Simulation summary

h-BN (P63/mmc), -1% uniaxial strain along [11-20]
functional: GW (G0W0@PBE)
theoretical band gap: 5.1 eV
expt.: unstrained BN (hexagonal, P63/mmc): band gap = 5.9 eV (direct)